According to GGA-PBE, the (11-20) surface plane of TiInAs2 (space group No. 156) (4.2 Å film) has an electron work function of 4.78 eV.
According to GGA-PBEsol, a sheet of CuZnAsBr (space group R3m) (2 layers) (remark: doubtful) has an electron work function of 4.99 eV.
According to GGA-PBE, a thin film exposing the (100) face of Al6Co (about 9 Å thick ({310} on the underlying cubic axes), with Cu for the outermost Al) has an electron work function of 4.46 eV.
At the GGA-PBEsol level, the (110) surface plane of niobium monoxide (NbO) (space group No. 221) (7.9 Å film) shows an electron work function of 3.40 eV.
At the LDA level, a free-standing 2D crystal of ordered W0.5Mo0.5Te2 (space group No. 31) (1 layer) shows an electron work function of 3.97 eV.
At the GGA-PBEsol level, the (110) surface plane of NiPd2Co (space group No. 25) (8.5 Å film) shows an electron work function of 5.13 eV.
Measurements on Ni (Fm-3m) find a work function of 5.04 eV. According to r²SCAN, the (10-10) surface plane of hcp nickel (space group No. 194) (12.9 Å film) has an electron work function of 4.75 eV.
In experiments on Ti (P63/mmc), the work function is 4.3 eV (typical literature value). At the GGA-PBEsol level, the (001) surface plane of fcc titanium (18.3 Å film) shows an electron work function of 4.16 eV.
According to GGA-PBE, the (0001) surface of Fe2S3 (space group R-3c) (7.0 Å film) (remark: doubtful) has an electron work function of 5.97 eV.
According to r²SCAN, a thin film exposing the (111) face of Pt3Mn (about 9 Å thick, with Ta for the outermost Mn) has an electron work function of 5.55 eV.
According to r2SCAN+rVV10, the (001) surface plane of B20 AlPt (7.4 Å film) has an electron work function of 4.65 eV.
According to GGA-PBEsol, a thin film exposing the (0001) face of antimony (Sb) (about 15 Å thick, with Bi for the outermost Sb) has an electron work function of 3.83 eV.